Simulation summary

compound & symmetry & theory & result \\
\hline
MoVEu$_2$O$_6$ & P$\bar{1}$ & r²SCAN+U & Mo 4d PDOS per atom integrated over occupied states 3.8; mean energy of the filled molybdenum 4d states measured from the Fermi level -4.59 eV; O 2p PDOS per atom integrated over occupied states 4.9; mean energy of the filled oxygen 2p states measured from the Fermi level -4.56 eV \\
GaPd$_7$As$_2$Te$_2$ & I4/mmm & DFT-r2SCAN & Te 5p PDOS per atom integrated over occupied states 4.1; mean energy of the filled tellurium 5p states measured from the Fermi level -3.41 eV \\